zinc-blende GeSi [F-43m], Pᵢ center, ordered model, q = +1 | PBEsol (remark: from a small supercell, whose images affect the defect strongly) | interatomic separation r(P-Si) for the 3 Si atoms closest to P 2.36 Å | interatomic separation r(P-Ge) for the 3 Ge atoms closest to P 2.51 Å